Compound  Symmetry  System  Method  Remark  Result
Pt3Al  Pm-3m  +1% biaxial strain in the (111) plane  AM05  -  density of states within about 0.2 eV of the Fermi level 0.696 states/eV per atom; mean Fermi velocity 3.807 10⁵ m/s
tetragonal Y5CSe4  No. 87  -  LDA  -  density of states within about 0.2 eV of the Fermi level 0.419 states/eV per atom
orthorhombic lanthanum cobalt hydride LaCoH5  No. 71  under 2 GPa  r2SCAN  -  density of states within about 0.2 eV of the Fermi level 0.099 states/eV per atom
tetragonal calcium iridium oxide Ca2IrO4  No. 139  -  PBEsol  -  density of states within about 0.2 eV of the Fermi level 0.505 states/eV per atom
orthorhombic Co-Pt-Ni-Al compound Co2PtNi2Al5  No. 38  -  r2SCAN  -  density of states within about 0.2 eV of the Fermi level 0.396 states/eV per atom; spin polarisation near the Fermi level -11.54 %; largest spin moment on one atom 0.966 μB
Hf4GaGeB2  P-6m2  on the lattice of Hf4GaGeC2  OFR2  -  density of states within about 0.2 eV of the Fermi level 0.511 states/eV per atom
trigonal rhenium chloride ReCl6  No. 162  (0001) biaxial strain, ε = +1%  PBEsol+SOC  -  density of states within about 0.2 eV of the Fermi level 0.683 states/eV per atom; largest spin moment on one atom 0.545 μB; largest orbital moment on one atom, in size 0.171 μB
monoclinic La-Zn-Ga compound LaZnGa  No. 12  -  HISS+SOC  -  density of states within about 0.2 eV of the Fermi level 0.310 states/eV per atom
rhombohedral ReMoS2Se2  No. 160  -  vdW-DF-cx  -  density of states within about 0.2 eV of the Fermi level 0.664 states/eV per atom
MgCu2WN4  I-42m  -  MS-B86bl  -  density of states within about 0.2 eV of the Fermi level 0.629 states/eV per atom
monoclinic Au-Ga compound AuGa  No. 11  using the AuAl cell parameters  LDA  -  density of states within about 0.2 eV of the Fermi level 0.243 states/eV per atom
Ca2NiAu3Ga4  P-4m2  +1.2% biaxial strain in the (100) plane  HISS  -  density of states within about 0.2 eV of the Fermi level 0.336 states/eV per atom; mean in-plane stress, positive in tension 1.119 GPa
hexagonal nickel antimonide Ni3Sb  No. 194  under 5 GPa  LAK  -  density of states within about 0.2 eV of the Fermi level 0.710 states/eV per atom
cubic iron cobalt nitride Fe3CoN4  No. 215  -  AM05  -  density of states within about 0.2 eV of the Fermi level 0.521 states/eV per atom
monoclinic Co-Pt compound CoPt5  No. 12  -  r2SCAN  -  density of states within about 0.2 eV of the Fermi level 0.988 states/eV per atom; spin polarisation near the Fermi level -25.37 %; largest spin moment on one atom 2.277 μB
tetragonal hafnium silver silicide HfAgSi2  No. 129  using the HfCuSi2 cell parameters  BLYP  -  density of states within about 0.2 eV of the Fermi level 0.392 states/eV per atom
MoN  P63/mmc  +1.6% uniaxial strain along [1-100]  PBEsol  -  density of states within about 0.2 eV of the Fermi level 0.385 states/eV per atom; energy relative to the unstrained cell 4.143 meV/atom; uniaxial stress, positive in tension 8.388 GPa
trigonal Ta2Cr3C2N3  No. 156  -  PBEsol  -  density of states within about 0.2 eV of the Fermi level 0.237 states/eV per atom
tetragonal rhodium palladium nickel germanide RhPdNi2Ge2  No. 99  -  HSE06  -  density of states within about 0.2 eV of the Fermi level 0.254 states/eV per atom
MoPt2-type VPt2  No. 71  -  WC  -  density of states within about 0.2 eV of the Fermi level 0.683 states/eV per atom; mean Fermi velocity 4.662 10⁵ m/s
cubic niobium oxide NbO  No. 221  +1.5% axial strain along [111] at fixed cross-section  PBEsol  -  density of states within about 0.2 eV of the Fermi level 0.385 states/eV per atom; energy relative to the unstrained cell 3.326 meV/atom; uniaxial stress, positive in tension 6.011 GPa
tetragonal V-Al compound V3Al  No. 123  -  PBEsol  -  density of states within about 0.2 eV of the Fermi level 0.728 states/eV per atom; mean Fermi velocity 2.830 10⁵ m/s; shear modulus (Hill average) 77.40 GPa; Young's modulus (Hill average) 201.2 GPa; elastic constant C11 280.4 GPa; elastic constant C12 115.9 GPa
cubic lead titanium selenide PbTiSe3  No. 221  -  TPSS  -  density of states within about 0.2 eV of the Fermi level 0.468 states/eV per atom
tetragonal Co-Sn compound CoSn4  No. 125  (001) biaxial strain, ε = +1%  HSE06  doubtful  density of states within about 0.2 eV of the Fermi level 0.262 states/eV per atom; energy relative to the unstrained cell 2.912 meV/atom
tetragonal europium iridium antimonide EuIr2Sb2  No. 139  using the EuNi2Sb2 cell parameters  PBEsol  -  density of states within about 0.2 eV of the Fermi level 1.265 states/eV per atom; spin polarisation near the Fermi level 34.07 %; largest spin moment on one atom 6.514 μB
V2MoSi  Ama2  -  LDA  -  density of states within about 0.2 eV of the Fermi level 0.788 states/eV per atom
monoclinic copper indium silicide Cu2In3Si2  No. 12  -  HSE12  doubtful: it relaxed to a cell whose proportions differ from the given one's by over 8%  density of states within about 0.2 eV of the Fermi level 0.308 states/eV per atom
cubic yttrium silicide YSi2  No. 225  -  HSE06  -  density of states within about 0.2 eV of the Fermi level 0.465 states/eV per atom; mean Fermi velocity 9.261 10⁵ m/s; energy relative to the I41/amd structure 839.9 meV/atom
orthorhombic Ti-Al compound Ti5Al  No. 65  (001) biaxial strain, ε = -1.6%  r2SCAN  doubtful: the average over energy may be far from the value at the Fermi level itself, and can even change the other way  density of states within about 0.2 eV of the Fermi level 1.192 states/eV per atom
CoPtPdSi3  P4mm  -  PBEsol  -  density of states within about 0.2 eV of the Fermi level 0.516 states/eV per atom
tetragonal barium lanthanum titanium oxide BaLaTi2O5  No. 123  -  SCAN  -  density of states within about 0.2 eV of the Fermi level 0.381 states/eV per atom
hexagonal Zr-Mn-Sn compound Zr6MnSn2  No. 189  under 4 GPa  PBEsol  -  density of states within about 0.2 eV of the Fermi level 1.061 states/eV per atom